First-principles data

1. Bi4Ca5Ra [P-3m1, trigonal]: r2SCAN+rVV10 volume per atom 38.2 Å^3/atom